Calculated properties

We ran r²SCAN on a (010)-oriented surface of molybdenum osmium boride Mo2OsB2 (Pnnm, no. 58) and found that its surface energy is 2.93 J/m2.
We ran r²SCAN on a (010)-oriented surface of copper molybdenum oxide Cu3Mo2O9 (P-1, no. 2) and found that its surface energy is 0.47 J/m2.